Simulation summary

Crystal; Symmetry; System; Functional; Result; experiment
N3Nb2Zr; No. 187; S_N defect (site 1 of 3), site fraction 1/24; HSEsol; density of states within about 0.4 eV of the Fermi level 0.227 states/eV per atom; -
Mo4Nb2W; No. 160; Mn_Mo defect (next to 4 Mo and 4 Nb), site fraction 1/16; GGA-PBEsol; density of states within about 0.4 eV of the Fermi level 0.541 states/eV per atom; -
LaN2Sn3Y5; No. 44; -; GGA-PBEsol; "density of states within about 0.4 eV of the Fermi level 0.241 states/eV per atom; energy of mixing from La6Sn3N2 and Y6Sn3N2 in the I4/mmm structure 31.11 meV/atom"; -
CoGe2RuSr; No. 119; Pt_Co defect, site fraction 1/5; AM05; density of states within about 0.4 eV of the Fermi level 0.483 states/eV per atom; -
Hf3N8Sc4Zr; No. 166; Zr_Hf (q = 0) defect, 32-site supercell; r²SCAN; density of states within about 0.4 eV of the Fermi level 0.224 states/eV per atom; -
Ba2LaO7Ti2; No. 139; H_i (q = 0) defect, 24-site supercell; r²SCAN; density of states within about 0.4 eV of the Fermi level 0.151 states/eV per atom; -
TaNbW2Se8; P3m1; neutral Se vacancy (site 2 of 8), 36-atom cell; rev-vdW-DF2; density of states within about 0.4 eV of the Fermi level 0.408 states/eV per atom; -
Cr2CuSe4; No. 141; -; GGA-PBEsol; "density of states within about 0.4 eV of the Fermi level 0.343 states/eV per atom; spin polarisation near the Fermi level 66.67 %; largest spin moment on one atom 2.753 μB"; Cr2CuSe4 (spinel, Fd-3m): ordered moment = 2.8079 μB (for Cr, 4.2 K, B site)